First-principles data

crystal	symmetry	system	method	remark	result
silicon carbide	P6$_3$mc	Cr on Si's site at the Si core of the Frank partial of vacancy type, polytype 4H, Burgers vector b = 1/4[0001], line sense ⟨11-20⟩, fault lying in (0001), best core structure located, defects 12.3 Å apart along the core	r2SCAN	this method missed its lab check in Si	binding energy to the dislocation (positive = attractive) at a Fermi level 0.57 eV above the VBM 1.15 eV; binding energy to the dislocation (positive = attractive) at a Fermi level 1.74 eV above the VBM 1.69 eV
gallium phosphide	F-43m	interstitial Li at the Ga core of the Lomer edge dislocation, Burgers vector 1/2⟨110⟩, line along ⟨110⟩, glide plane (001), core structure: 5/7 ring, one defect per 15.4 Å of line	HSE06 on r²SCAN geometries	the same calculation in r2SCAN missed its lab check in Si; includes the potential of a charged line, which depends on the cell; the crystal between the cell's cores is strongly sheared	defect–dislocation binding energy for q = +1, positive for attraction 0.81 eV
silicon	Fd-3m	interstitial Li at the 30° Shockley partial, Burgers vector 1/6⟨112⟩, line along ⟨110⟩, glide plane (111), core structure: glide set, with its core atoms paired along the line, one defect per 15.4 Å of line	HSE06 on r²SCAN geometries	the same calculation in r2SCAN missed its lab check	defect–dislocation binding energy for q = +1, positive for attraction 0.44 eV
gallium arsenide	F-43m	Ga vacancy at the As core of the Lomer edge dislocation, Burgers vector 1/2⟨110⟩, line along ⟨110⟩, glide plane (001), core structure: 5/7 ring, one defect per 16.0 Å of line	r2SCAN	this method missed its lab check in Si; includes the potential of a charged line, which depends on the cell; the crystal between the cell's cores is strongly sheared	binding energy to the dislocation (positive = attractive) at a Fermi level 0.24 eV above the VBM 1.91 eV; binding energy to the dislocation (positive = attractive) at a Fermi level 0.37 eV above the VBM 1.84 eV
InP	F-43m	O on P's site at the In core of the Lomer edge dislocation, Burgers vector 1/2⟨110⟩, line along ⟨110⟩, glide plane (001), core structure: 5/7 ring, one defect per 16.7 Å of line	HSE06 on r²SCAN geometries	the same calculation in r2SCAN missed its lab check in Si; includes the potential of a charged line, which depends on the cell; the crystal between the cell's cores is strongly sheared	defect–dislocation binding energy for q = +1, positive for attraction 1.70 eV